Relaxed structures from a DFT study of interstitial N in SiC (F-43m); 3C polytype

They can include metastable forms, forms that only their symmetry keeps from distorting, and reference structures, such as a clean host or a free molecule. Many lattices were held, and may come from another functional. Learned potentials proposed many of the starting structures, and made any amorphous part.

A supercell with the defect (45 C, 1 N and 45 Si atoms, net moment 1 μB), relaxed in r2SCAN:
91
Lattice="6.535 6.535 -4.3567 -6.535 4.3567 -6.535 -6.535 4.3567 6.535" pbc="T T T"
C -1.149 9.706 -9.802
Si -2.153 10.897 -8.739
C -1.098 7.616 -7.609
C 1.096 9.713 -7.561
C -3.245 9.822 -7.643
Si -4.316 6.756 -6.573
Si -4.346 10.888 -6.553
Si -0.006 6.542 -6.511
Si 2.191 8.67 -6.492
Si -2.136 8.765 -6.54
C -5.438 4.823 -5.451
C -1.052 9.835 -5.457
C -3.241 11.965 -5.47
C -5.445 14.056 -5.509
C -1.103 5.445 -5.439
N -5.449 6.211 -5.437
C 1.091 7.61 -5.419
C -3.207 7.722 -5.447
C -5.449 9.817 -5.45
Si -0.008 4.356 -4.357
Si -2.194 6.546 -4.374
Si 2.185 6.533 -4.356
Si 0.006 8.719 -4.358
Si -6.548 10.892 -4.352
Si -2.153 10.895 -4.362
Si -4.337 13.029 -4.371
Si -4.274 4.145 -4.283
Si -6.581 6.766 -4.311
Si -4.345 8.759 -4.344
C -1.083 3.257 -3.258
C -3.296 5.434 -3.298
C -7.565 5.477 -3.323
C 1.085 5.46 -3.295
C -1.1 7.631 -3.279
C 3.281 7.627 -3.272
C -3.253 9.83 -3.262
C 1.101 9.796 -3.267
C -5.44 11.97 -3.267
C -5.45 7.727 -3.203
C -7.653 9.824 -3.244
Si 0.018 2.18 -2.16
Si -6.497 4.369 -2.197
Si -2.184 4.356 -2.186
Si 2.18 4.402 -2.217
Si -8.697 6.543 -2.193
Si -4.372 6.55 -2.194
Si -0.008 6.534 -2.207
Si -2.181 8.717 -2.184
Si 2.187 8.709 -2.181
Si -8.745 10.898 -2.153
Si -4.347 10.897 -2.163
Si 0.015 10.871 -2.174
Si -6.54 13.035 -2.168
Si -6.547 8.767 -2.133
C -1.058 1.07 -1.058
C -3.259 3.262 -1.085
C 1.088 3.359 -1.147
C -5.437 5.458 -1.099
C -1.11 5.466 -1.112
C -7.634 7.638 -1.083
C -3.278 7.632 -1.102
C 1.093 7.594 -1.123
C -5.449 9.834 -1.06
C -1.083 9.785 -1.091
C -3.246 11.964 -1.067
C -9.864 9.819 -1.028
Si -2.16 2.186 0.017
Si -4.357 4.359 -0.004
Si -0.02 4.399 -0.017
Si -6.534 6.537 -0.003
Si -2.201 6.538 -0.013
Si -8.733 8.707 0.026
Si -4.364 8.718 -0.001
Si -0.003 8.654 -0.041
Si -2.164 10.874 0.011
C -1.156 3.367 1.092
C -7.588 5.421 1.09
C -3.304 5.473 1.085
C -9.733 7.522 1.093
C -5.459 7.63 1.087
C -1.104 7.602 1.077
C -3.266 9.79 1.093
Si -0.072 10.676 2.102
Si -2.228 4.409 2.186
Si -8.664 6.483 2.19
Si -4.389 6.535 2.181
Si -2.217 8.659 2.175
C -3.273 3.279 3.276
C -5.455 5.435 3.277
C -3.303 7.604 3.27
Si -4.381 4.347 4.377

A supercell with the defect (45 C, 1 N and 45 Si atoms, net moment 1 μB), relaxed in HSE06:
91
Lattice="6.535 6.535 -4.3567 -6.535 4.3567 -6.535 -6.535 4.3567 6.535" pbc="T T T"
C -1.15 9.706 -9.802
Si -2.153 10.897 -8.739
C -1.098 7.616 -7.609
C 1.096 9.712 -7.561
C -3.245 9.822 -7.643
Si -4.316 6.757 -6.573
Si -4.346 10.888 -6.553
Si -0.006 6.542 -6.511
Si 2.19 8.669 -6.492
Si -2.135 8.766 -6.541
C -5.438 4.827 -5.452
C -1.052 9.836 -5.457
C -3.241 11.966 -5.47
C -5.445 14.055 -5.51
C -1.103 5.444 -5.439
N -5.449 6.209 -5.438
C 1.091 7.61 -5.419
C -3.206 7.722 -5.446
C -5.449 9.817 -5.449
Si -0.008 4.356 -4.358
Si -2.194 6.545 -4.374
Si 2.185 6.533 -4.356
Si 0.006 8.719 -4.358
Si -6.548 10.892 -4.352
Si -2.153 10.895 -4.362
Si -4.337 13.03 -4.371
Si -4.273 4.144 -4.283
Si -6.581 6.767 -4.311
Si -4.345 8.758 -4.345
C -1.084 3.257 -3.258
C -3.296 5.434 -3.297
C -7.565 5.477 -3.323
C 1.085 5.46 -3.295
C -1.1 7.631 -3.279
C 3.281 7.627 -3.272
C -3.253 9.829 -3.262
C 1.101 9.795 -3.267
C -5.44 11.969 -3.267
C -5.45 7.727 -3.203
C -7.653 9.824 -3.244
Si 0.017 2.18 -2.161
Si -6.497 4.369 -2.197
Si -2.184 4.356 -2.186
Si 2.18 4.402 -2.217
Si -8.697 6.543 -2.193
Si -4.372 6.55 -2.194
Si -0.008 6.534 -2.207
Si -2.182 8.718 -2.184
Si 2.187 8.709 -2.181
Si -8.745 10.898 -2.152
Si -4.347 10.897 -2.164
Si 0.015 10.871 -2.174
Si -6.54 13.035 -2.168
Si -6.548 8.768 -2.132
C -1.059 1.07 -1.058
C -3.259 3.262 -1.085
C 1.087 3.359 -1.147
C -5.437 5.458 -1.099
C -1.11 5.465 -1.112
C -7.633 7.638 -1.084
C -3.278 7.632 -1.102
C 1.093 7.594 -1.123
C -5.448 9.834 -1.06
C -1.083 9.785 -1.09
C -3.246 11.964 -1.068
C -9.864 9.819 -1.028
Si -2.161 2.187 0.017
Si -4.358 4.358 -0.004
Si -0.019 4.399 -0.017
Si -6.534 6.537 -0.003
Si -2.201 6.537 -0.013
Si -8.733 8.707 0.026
Si -4.364 8.718 -0.001
Si -0.003 8.653 -0.042
Si -2.164 10.874 0.011
C -1.156 3.368 1.091
C -7.587 5.42 1.09
C -3.304 5.473 1.085
C -9.733 7.521 1.093
C -5.459 7.631 1.086
C -1.103 7.602 1.077
C -3.266 9.79 1.093
Si -0.073 10.675 2.101
Si -2.229 4.41 2.186
Si -8.663 6.482 2.19
Si -4.39 6.534 2.181
Si -2.217 8.658 2.175
C -3.273 3.279 3.276
C -5.455 5.435 3.278
C -3.303 7.603 3.27
Si -4.381 4.347 4.377

A supercell with the defect (45 C, 1 N and 45 Si atoms, net moment 1 μB), relaxed in PBEsol:
91
Lattice="6.535 6.535 -4.3567 -6.535 4.3567 -6.535 -6.535 4.3567 6.535" pbc="T T T"
C -1.151 9.705 -9.8
Si -2.152 10.898 -8.739
C -1.098 7.616 -7.609
C 1.095 9.713 -7.562
C -3.245 9.822 -7.643
Si -4.309 6.757 -6.578
Si -4.347 10.887 -6.553
Si -0.007 6.543 -6.509
Si 2.192 8.669 -6.492
Si -2.133 8.768 -6.542
C -5.434 4.831 -5.458
C -1.049 9.838 -5.457
C -3.24 11.964 -5.47
C -5.443 14.053 -5.51
C -1.103 5.444 -5.439
N -5.448 6.215 -5.432
C 1.09 7.61 -5.418
C -3.204 7.723 -5.445
C -5.45 9.816 -5.449
Si -0.008 4.356 -4.358
Si -2.194 6.546 -4.374
Si 2.186 6.533 -4.356
Si 0.006 8.72 -4.358
Si -6.548 10.891 -4.351
Si -2.152 10.895 -4.362
Si -4.336 13.029 -4.371
Si -4.269 4.144 -4.284
Si -6.59 6.77 -4.303
Si -4.345 8.757 -4.345
C -1.083 3.257 -3.257
C -3.296 5.436 -3.299
C -7.566 5.476 -3.322
C 1.084 5.46 -3.296
C -1.101 7.631 -3.28
C 3.282 7.627 -3.272
C -3.253 9.83 -3.262
C 1.102 9.794 -3.267
C -5.44 11.97 -3.267
C -5.449 7.729 -3.2
C -7.654 9.824 -3.244
Si 0.017 2.179 -2.16
Si -6.496 4.371 -2.198
Si -2.185 4.356 -2.187
Si 2.181 4.403 -2.218
Si -8.697 6.542 -2.193
Si -4.372 6.55 -2.195
Si -0.008 6.533 -2.209
Si -2.182 8.718 -2.184
Si 2.188 8.708 -2.18
Si -8.746 10.898 -2.152
Si -4.347 10.897 -2.163
Si 0.016 10.869 -2.173
Si -6.539 13.036 -2.169
Si -6.549 8.77 -2.13
C -1.059 1.072 -1.058
C -3.259 3.262 -1.086
C 1.086 3.358 -1.148
C -5.436 5.459 -1.099
C -1.11 5.465 -1.113
C -7.634 7.637 -1.083
C -3.278 7.633 -1.102
C 1.094 7.592 -1.124
C -5.448 9.836 -1.058
C -1.083 9.785 -1.09
C -3.246 11.963 -1.067
C -9.864 9.817 -1.027
Si -2.161 2.187 0.016
Si -4.358 4.358 -0.005
Si -0.02 4.397 -0.017
Si -6.534 6.537 -0.004
Si -2.202 6.537 -0.014
Si -8.733 8.706 0.026
Si -4.364 8.718 -0.001
Si -0.004 8.651 -0.042
Si -2.162 10.874 0.012
C -1.16 3.369 1.09
C -7.585 5.419 1.09
C -3.307 5.474 1.084
C -9.73 7.518 1.091
C -5.46 7.631 1.086
C -1.104 7.601 1.077
C -3.265 9.79 1.093
Si -0.076 10.676 2.098
Si -2.232 4.412 2.187
Si -8.661 6.48 2.192
Si -4.392 6.534 2.181
Si -2.218 8.656 2.174
C -3.274 3.279 3.277
C -5.455 5.434 3.278
C -3.305 7.602 3.271
Si -4.381 4.347 4.378

A supercell with the defect (45 C, 1 N and 45 Si atoms, net moment 1 μB), relaxed in RPBE:
91
Lattice="6.535 6.535 -4.3567 -6.535 4.3567 -6.535 -6.535 4.3567 6.535" pbc="T T T"
C -1.152 9.705 -9.8
Si -2.153 10.898 -8.739
C -1.098 7.615 -7.609
C 1.094 9.712 -7.56
C -3.245 9.822 -7.643
Si -4.309 6.758 -6.579
Si -4.347 10.887 -6.552
Si -0.007 6.543 -6.509
Si 2.192 8.669 -6.491
Si -2.133 8.768 -6.542
C -5.436 4.824 -5.454
C -1.05 9.838 -5.457
C -3.24 11.965 -5.47
C -5.443 14.054 -5.511
C -1.104 5.444 -5.439
N -5.449 6.214 -5.435
C 1.09 7.61 -5.418
C -3.203 7.723 -5.445
C -5.449 9.816 -5.449
Si -0.008 4.356 -4.358
Si -2.194 6.546 -4.374
Si 2.186 6.533 -4.356
Si 0.006 8.72 -4.357
Si -6.548 10.891 -4.351
Si -2.153 10.895 -4.362
Si -4.337 13.03 -4.371
Si -4.269 4.143 -4.281
Si -6.589 6.769 -4.303
Si -4.345 8.757 -4.345
C -1.083 3.257 -3.257
C -3.296 5.436 -3.298
C -7.566 5.476 -3.322
C 1.084 5.46 -3.296
C -1.101 7.631 -3.279
C 3.282 7.627 -3.272
C -3.253 9.83 -3.262
C 1.102 9.795 -3.267
C -5.44 11.97 -3.267
C -5.449 7.729 -3.2
C -7.653 9.824 -3.244
Si 0.017 2.18 -2.16
Si -6.497 4.371 -2.198
Si -2.185 4.356 -2.187
Si 2.182 4.404 -2.218
Si -8.697 6.542 -2.193
Si -4.371 6.55 -2.195
Si -0.008 6.534 -2.208
Si -2.182 8.718 -2.184
Si 2.188 8.709 -2.181
Si -8.746 10.897 -2.152
Si -4.347 10.898 -2.163
Si 0.016 10.87 -2.173
Si -6.54 13.036 -2.169
Si -6.549 8.77 -2.13
C -1.059 1.072 -1.058
C -3.259 3.262 -1.085
C 1.087 3.359 -1.149
C -5.436 5.459 -1.099
C -1.11 5.465 -1.113
C -7.634 7.637 -1.083
C -3.278 7.633 -1.102
C 1.094 7.592 -1.124
C -5.448 9.836 -1.059
C -1.083 9.785 -1.09
C -3.246 11.964 -1.067
C -9.863 9.817 -1.028
Si -2.161 2.187 0.016
Si -4.358 4.358 -0.005
Si -0.02 4.398 -0.017
Si -6.534 6.537 -0.004
Si -2.202 6.537 -0.014
Si -8.733 8.706 0.025
Si -4.364 8.718 -0.001
Si -0.004 8.652 -0.043
Si -2.162 10.874 0.012
C -1.159 3.369 1.09
C -7.585 5.419 1.09
C -3.306 5.474 1.084
C -9.73 7.519 1.091
C -5.46 7.631 1.086
C -1.103 7.601 1.077
C -3.265 9.79 1.093
Si -0.077 10.674 2.097
Si -2.231 4.412 2.187
Si -8.661 6.481 2.192
Si -4.392 6.535 2.181
Si -2.218 8.657 2.174
C -3.273 3.278 3.276
C -5.455 5.435 3.278
C -3.304 7.602 3.271
Si -4.38 4.347 4.377
